Calculated properties

[DFT-r2SCAN] Ga4Ag8La (I4/mmm, no. 139): ε_2^inter(3 eV) = 8.3, ε_2^inter(5 eV) = 4.8
[DFT-r2SCAN] GaAu3 (Imm2, no. 44): ε_2^inter(0.5 eV) = 55, ε_2^inter(0.75 eV) = 56, ε_2^inter(1 eV) = 37, ε_2^inter(1.25 eV) = 30, ε_2^inter(1.5 eV) = 22, ε_2^inter(2 eV) = 11
[DFT-r2SCAN] MgZn2-type Au2K: ε_2^inter(3 eV) = 8.5, ε_2^inter(5 eV) = 3.8
[DFT-r2SCAN] CeGa (Cmcm): ε_2^inter(0.5 eV) = 30, ε_2^inter(0.75 eV) = 28, ε_2^inter(1 eV) = 32, ε_2^inter(1.25 eV) = 28, ε_2^inter(1.5 eV) = 24, ε_2^inter(2 eV) = 19
[DFT-r2SCAN] In2CuHf6 (P-62m, no. 189): ε_2^inter(3 eV) = 10, ε_2^inter(5 eV) = 8.8
[DFT-r2SCAN] Sn3In4Mg (Immm, no. 71): ε_2^inter(0.5 eV) = 165, ε_2^inter(0.75 eV) = 95, ε_2^inter(1 eV) = 67, ε_2^inter(1.25 eV) = 49, ε_2^inter(1.5 eV) = 36, ε_2^inter(2 eV) = 19
[DFT-r2SCAN] Zr6MnAu2 (P-62m): ε_2^inter(0.5 eV) = 97, ε_2^inter(0.75 eV) = 74, ε_2^inter(1 eV) = 46, ε_2^inter(1.25 eV) = 33, ε_2^inter(1.5 eV) = 23, ε_2^inter(2 eV) = 17
[DFT-r2SCAN] Pt3Nd7 (P63mc, no. 186): ε_2^inter(3 eV) = 6.8, ε_2^inter(5 eV) = 7.1
[DFT-r2SCAN] Ga2Rh4Sc3 (P-3m1, no. 164): ε_2^inter(3 eV) = 16, ε_2^inter(5 eV) = 11
[DFT-r2SCAN] Ni4MgSr2Ge3 (P-4m2, no. 115): ε_2^inter(0.5 eV) = 72, ε_2^inter(0.75 eV) = 36, ε_2^inter(1 eV) = 26, ε_2^inter(1.25 eV) = 19, ε_2^inter(1.5 eV) = 18, ε_2^inter(2 eV) = 12
[r2SCAN+rVV10] BiInCoLa2 (P4/mmm, no. 123): ε_2^inter(3 eV) = 18, ε_2^inter(5 eV) = 7.2
[DFT-r2SCAN] SmRhGe (Pnma): ε_2^inter(3 eV) = 12, ε_2^inter(5 eV) = 9.2
[DFT-r2SCAN] Ga2RuSr2 (C2/m, no. 12): ε_2^inter(3 eV) = 7.8, ε_2^inter(5 eV) = 3.3
[DFT-r2SCAN] CuPdHfMg (F-43m, no. 216): ε_2^inter(0.5 eV) = 108, ε_2^inter(0.75 eV) = 40, ε_2^inter(1 eV) = 20, ε_2^inter(1.25 eV) = 12, ε_2^inter(1.5 eV) = 9.0, ε_2^inter(2 eV) = 6.2
[DFT-r2SCAN] IrNiBaP2 (I-4m2, no. 119): ε_2^inter(0.5 eV) = 40, ε_2^inter(0.75 eV) = 29, ε_2^inter(1 eV) = 19, ε_2^inter(1.25 eV) = 12, ε_2^inter(1.5 eV) = 10, ε_2^inter(2 eV) = 5.8
[DFT-r2SCAN] ZnFeMnN (R3m, no. 160): ε_2^inter(0.5 eV) = 48, ε_2^inter(0.75 eV) = 55, ε_2^inter(1 eV) = 35, ε_2^inter(1.25 eV) = 29, ε_2^inter(1.5 eV) = 28, ε_2^inter(2 eV) = 18
[DFT-r2SCAN] Y6CO3N2 (C2/m, no. 12): ε_2^inter(3 eV) = 2.4, ε_2^inter(5 eV) = 2.9
[DFT-r2SCAN] BiCaBa2O5 (Cmc21, no. 36): ε_2^inter(0.5 eV) = 0.00, ε_2^inter(0.75 eV) = 0.00, ε_2^inter(1 eV) = 0.04, ε_2^inter(1.25 eV) = 0.76, ε_2^inter(1.5 eV) = 0.57, ε_2^inter(2 eV) = 0.36
[DFT-r2SCAN] IrRhYGe2 (P4/nmm, no. 129): ε_2^inter(3 eV) = 10, ε_2^inter(5 eV) = 8.0
[DFT-r2SCAN] CaPdAuGa2 (P4/nmm): ε_2^inter(0.5 eV) = 62, ε_2^inter(0.75 eV) = 67, ε_2^inter(1 eV) = 46, ε_2^inter(1.25 eV) = 31, ε_2^inter(1.5 eV) = 26, ε_2^inter(2 eV) = 16
[DFT-r2SCAN] TiNiCuGa (F-43m): ε_2^inter(0.5 eV) = 7.6, ε_2^inter(0.75 eV) = 38, ε_2^inter(1 eV) = 43, ε_2^inter(1.25 eV) = 32, ε_2^inter(1.5 eV) = 22, ε_2^inter(2 eV) = 13
[DFT-r2SCAN] Pt2Ru (I4/mmm, no. 139): ε_2^inter(0.5 eV) = 178, ε_2^inter(0.75 eV) = 117, ε_2^inter(1 eV) = 80, ε_2^inter(1.25 eV) = 57, ε_2^inter(1.5 eV) = 45, ε_2^inter(2 eV) = 29
[DFT-r2SCAN] IrCa3N3 (P63/m, no. 176): ε_2^inter(0.5 eV) = 3.0, ε_2^inter(0.75 eV) = 2.0, ε_2^inter(1 eV) = 7.0, ε_2^inter(1.25 eV) = 8.3, ε_2^inter(1.5 eV) = 6.0, ε_2^inter(2 eV) = 3.2
[DFT-r2SCAN] CuSc2B6 (Pbam, no. 55): ε_2^inter(0.5 eV) = 51, ε_2^inter(0.75 eV) = 38, ε_2^inter(1 eV) = 24, ε_2^inter(1.25 eV) = 17, ε_2^inter(1.5 eV) = 15, ε_2^inter(2 eV) = 13
[DFT-r2SCAN] Ga2Mo2C (P63/mmc, no. 194): ε_2^inter(3 eV) = 20, ε_2^inter(5 eV) = 14
[r2SCAN+rVV10] In2TaF8 (P-1): ε_2^inter(3 eV) = 0.59, ε_2^inter(5 eV) = 1.2
[DFT-r2SCAN] Hg2U (P6/mmm, no. 191): ε_2^inter(0.5 eV) = 69, ε_2^inter(0.75 eV) = 50, ε_2^inter(1 eV) = 49, ε_2^inter(1.25 eV) = 44, ε_2^inter(1.5 eV) = 38, ε_2^inter(2 eV) = 27
[DFT-r2SCAN] RhHfY (Pnma, no. 62): ε_2^inter(3 eV) = 14, ε_2^inter(5 eV) = 9.3
[DFT-r2SCAN] PtTa2Ti (P42/mmc, no. 131): ε_2^inter(3 eV) = 15, ε_2^inter(5 eV) = 12
[DFT-r2SCAN] GaZnY2 (Fm-3m, no. 225): ε_2^inter(0.5 eV) = 7.6, ε_2^inter(0.75 eV) = 16, ε_2^inter(1 eV) = 12, ε_2^inter(1.25 eV) = 25, ε_2^inter(1.5 eV) = 32, ε_2^inter(2 eV) = 25
[r2SCAN+rVV10] K3Po2S (P-62m, no. 189): ε_2^inter(3 eV) = 0.21, ε_2^inter(5 eV) = 3.9
[DFT-r2SCAN] Pt2Pd3Mg (P21/m, no. 11): ε_2^inter(0.5 eV) = 121, ε_2^inter(0.75 eV) = 69, ε_2^inter(1 eV) = 48, ε_2^inter(1.25 eV) = 36, ε_2^inter(1.5 eV) = 24, ε_2^inter(2 eV) = 17